Calculated properties

ωB97X-D3(BJ) run on the gas-phase abstraction Al(CH3CH(CH3)O)(CH3)2 + H → Al(CH3C(CH3)O)(CH3)2 + H2 finished: activation entropy at 298 K and 1 bar (from separated reactants, doublet path) = -112.1 J/(mol K), zero-point contribution to the activation enthalpy (from separated reactants, doublet path) = -0.9 kJ/mol
ωB97X-D3(BJ) run on gas-phase insertion TaH3Cp2 + GeH2 → TaH2(GeH3)Cp2 finished: activation entropy at 298 K and 1 bar (from separated reactants, singlet path) = -157.3 J/(mol K), zero-point contribution to the activation enthalpy (from separated reactants, singlet path) = 11.5 kJ/mol
ωB97X-D3(BJ) run on formation of Zn(CH2)(CH3) and OH from Zn(CH3)2 and a free O atom via gas-phase abstraction finished: activation entropy at 298 K and 1 bar (from separated reactants, triplet path) = -96.2 J/(mol K), zero-point contribution to the activation enthalpy (from separated reactants, triplet path) = -16.8 kJ/mol
ωB97X-D3(BJ) run on gas-phase protolysis B(CH3)3 + CH3C(O)OH → B(CH3)2(OC(CH3)(O)) + CH4 finished: activation entropy at 298 K and 1 bar (from separated reactants, singlet path) = -195.5 J/(mol K), zero-point contribution to the activation enthalpy (from separated reactants, singlet path) = 1.5 kJ/mol